Formula; Case; Method; Remark; Segregation energy for the energetically preferred site, interstitial solute in bulk NiSi as reference (negative = stable segregation) [eV]
interstitial C at the coincidence interface of Pnma NiSi(010) with Ta-terminated WC-type TaN(0001); 1.42 nm² of interface per solute atom, surface cell ratio 5:19, relative rotation 7.4°, residual TaN strain 3.5% / -3%; DFT (PBEsol); "not checked against measurements; an idealized interface, with no sites tried inside the TaN"; -2.44
(111) twin boundary of MnP-structure NiSi doped with N on an interstitial site; 1 solute atom per 1.14 nm²; DFT (r2SCAN); not checked against measurements; -1.10